Compound & Space group & Case & Theory & Result \\
\hline
Cd$_6$MgTe$_7$ & R3m & on the lattice of MgZn6Te7 & hybrid DFT (HSE06) & theoretical direct band gap 2.290 eV \\
SnZrSe$_2$S$_2$ & P-4 & +1.6% biaxial strain in the (110) plane & HSE06@PBE & theoretical direct band gap 2.046 eV \\
Bi$_2$La$_2$O$_4$I$_3$Br & I4mm & - & evGW0@PBEsol & theoretical direct band gap 3.377 eV \\
C$_5$BCl$_2$MnO$_5$ & Fdd2 & at 3 GPa & r²SCAN0 & theoretical direct band gap 5.986 eV \\
WIn$_6$O$_{12}$ & R-3 & +3.6% uniaxial strain along [0001] & HSE06@PBE & theoretical direct band gap 3.528 eV \\
Ga$_2$Ca$_3$O$_6$ & I4/mmm & -1% uniaxial strain along [100] & GW (G0W0@PBE) & theoretical direct band gap 3.995 eV; median optical excitation energy 10.24 eV \\
LuAl2GaN4 & Cmmm & - & DD-r²SCANH & theoretical direct band gap 3.869 eV \\
InAgCdMgS$_4$ & Cm & +5.4% shear strain between [001] and [010] & TPSS & theoretical direct band gap 0.557 eV \\